compound  system  method  remark  result
a free-standing (010) film of 7 cation layers cut from polar orthorhombic (Pca21) Hf0.5Zr0.5O2  polar axis c, Hf and Zr in alternate planes, bare  r²SCAN+rVV10  not checked against measurements  mean bond length of O bound to 2 cations (at the face with the higher vacuum level) 2.04 Å; mean Bader charge of O bound to 2 cations (at the face with the higher vacuum level) -1.27 e; mean bond length of O bound to 3 cations (at the face with the higher vacuum level) 2.11 Å; mean Bader charge of O bound to 3 cations (at the face with the higher vacuum level) -1.33 e
free-standing (-101) slab of monoclinic (P21/c) ZrO2 with 6 cation layers  unpassivated  r²SCAN+rVV10  not checked against measurements  mean bond length of O bound to 2 cations (at the surface) 2.00 Å; mean Bader charge of O bound to 2 cations (at the surface) -1.29 e; mean bond length of O bound to 3 cations (at the surface) 2.11 Å; mean Bader charge of O bound to 3 cations (at the surface) -1.31 e
free-standing (011) slab of monoclinic (P21/c) HfO2 with 6 cation layers  unpassivated  r²SCAN+rVV10  not checked against measurements  mean bond length of O bound to 2 cations (at the surface) 1.97 Å; mean Bader charge of O bound to 2 cations (at the surface) -1.22 e; mean bond length of O bound to 3 cations (at the surface) 2.11 Å; mean Bader charge of O bound to 3 cations (at the surface) -1.32 e